cubic Sc2O3 (space group Ia-3) was studied in r2SCAN0, where its calculated minimum direct band gap equals 6.88 eV and its ρ equals 3.89 g/cm3. When it is measured, the band gap is 6.0 eV (cubic) and the density is 3860 kg/m³, or 3.86 g/cm³ (cubic).
Li3ScTiV3Co5Ge5 (space group P1) was studied in r2SCAN+rVV10, where its calculated minimum direct band gap equals 1.25 eV.
ordered Hf0.5Ti0.5O2 (space group P21/c) was studied in HSE06 hybrid DFT, where its calculated minimum direct band gap equals 3.74 eV and its calculated band gap including spin-orbit coupling equals 3.74 eV. Experimentally, Hf0.5Ti0.5O2 (orthorhombic, Pbcn) has an optical gap of 3.42 eV (film, annealed, indirect allowed transition, XPS Hf:Ti 0.38:0.62, optical absorption).
schafarzikite-type ZnSb2O4 was studied in HSE06 hybrid DFT, where its calculated minimum direct band gap equals 3.57 eV.